Computed values

| Formula | Symmetry | Case | Theory | Result |
|---|---|---|---|---|
| C18H6Ca3O12 | R-3 | (0001) face, Ca-terminated, with 3 O beneath | r2SCAN+rVV10 | outward relaxation of surface Ca atoms relative to the slab center -1.67 Å |
| olivine-type Mg2SiSe4 | - | (011) face, terminated by a half layer of MgSe2, with Mg beneath | r²SCAN | outward relaxation of surface Mg atoms relative to the slab center -0.28 Å |
| CaC2-type YbC2 | - | (101) face, terminated by a half layer of Yb, with C beneath | r²SCAN | outward relaxation of surface Yb atoms relative to the slab center -0.31 Å |
| Ge4Te3Se | P2/c | (10-1) face, Ge4Te3Se-terminated, with Ge4Te3Se beneath | r2SCAN+rVV10 | outward relaxation of surface Ge atoms relative to the slab center -0.16 Å; outward relaxation of surface Te atoms relative to the slab center 0.06 Å; outward relaxation of surface Se atoms relative to the slab center -0.12 Å |
| Ca2BN2H | Pnma | (210) face, N-terminated, with H beneath | r²SCAN | outward relaxation of surface N atoms relative to the slab center -0.21 Å |
| double perovskite Sr2MnMoO6 | P21/c | (10-1) face, O-terminated, with O and O beneath | r2SCAN+U | outward relaxation of surface O atoms relative to the slab center -0.33 Å |
| pyrite-type GeN2 | Pa-3 | (110) surface, ending in N over Ge2N2 | r²SCAN | outward relaxation of surface N atoms relative to the slab center 0.07 Å |
| BaMgMnF7 | P21/c | (010) surface, ending in 2 F over BaF | r2SCAN+U | outward relaxation of surface F atoms relative to the slab center -0.03 Å |
| MnTa4S8 | P63/mmc | (10-10) face, Ta-terminated, with 2 S beneath | r²SCAN | outward relaxation of surface Ta atoms relative to the slab center -0.31 Å |
| D03 TaW3 | - | (111) face, terminated by a half layer of Ta, with W beneath | r²SCAN | outward relaxation of surface Ta atoms relative to the slab center -0.25 Å |
| Er3FeSi3 | C2/m | (20-1) face, Er-terminated, with Er2Si beneath | r²SCAN | outward relaxation of surface Er atoms relative to the slab center -0.17 Å |
| NbCoSi | Pnma | (210) face, Si-terminated, with Nb beneath | r²SCAN | outward relaxation of surface Si atoms relative to the slab center 0.04 Å |
| SrPdP | P63/mmc | (10-10) face, terminated by a half layer of Sr, with PdP beneath | r²SCAN | outward relaxation of surface Sr atoms relative to the slab center -0.29 Å |
| beta-Ta2N | - | (10-10) face, terminated by a half layer of Ta2N, with Ta2N beneath | r²SCAN | outward relaxation of surface Ta atoms relative to the slab center -0.23 Å; outward relaxation of surface N atoms relative to the slab center -0.05 Å |
| Pb3SnTe4 | Pmn21 | (010) surface, ending in 2 Te over 2 Pb | r2SCAN+rVV10 | outward relaxation of surface Te atoms relative to the slab center 0.12 Å |
| C40H26K2O8 | C2/c | (100) face, terminated by a half layer of KH, with O beneath | r2SCAN+rVV10 | outward relaxation of surface K atoms relative to the slab center -0.51 Å; outward relaxation of surface H atoms relative to the slab center -0.12 Å |
| cubic ZrOS | - | (210) face, O-terminated, with O and S beneath | r²SCAN | outward relaxation of surface O atoms relative to the slab center -0.14 Å |
| SnGeO3 | P21/c | (210) surface, ending in 2 O over Sn2Ge2 | r2SCAN+rVV10 | outward relaxation of surface O atoms relative to the slab center -0.09 Å |
| SrCaSe2 | R-3m | (10-14) face, SrCaSe2-terminated, with SrCaSe2 beneath | r2SCAN+rVV10 | outward relaxation of surface Se atoms relative to the slab center 0.03 Å; outward relaxation of surface Sr atoms relative to the slab center -0.01 Å; outward relaxation of surface Ca atoms relative to the slab center -0.13 Å |
| Mg2Nb2O7 | C2/m | (021) face, O-terminated, with O beneath | r²SCAN | outward relaxation of surface O atoms relative to the slab center -0.10 Å |
| CoAuF6 | P-1 | (010) face, F-terminated, with F and F beneath | r2SCAN+U+rVV10 | outward relaxation of surface F atoms relative to the slab center -0.01 Å |
| Y3Rh2AgIn3 | P-62m | (10-10) face, terminated by a half layer of YAgIn, with In beneath | r²SCAN | outward relaxation of surface Y atoms relative to the slab center -0.39 Å; outward relaxation of surface Ag atoms relative to the slab center -0.01 Å; outward relaxation of surface In atoms relative to the slab center 0.05 Å |
| CaFe3O5 | Cmcm | (001) face, terminated by a half layer of Fe, with O beneath | r2SCAN+U | outward relaxation of surface Fe atoms relative to the slab center -0.31 Å |
| Ba2Ag2NiO2Se2 | I4/mmm | (001) surface, ending in half a plane of Ag over Se | r²SCAN | outward relaxation of surface Ag atoms relative to the slab center -0.62 Å |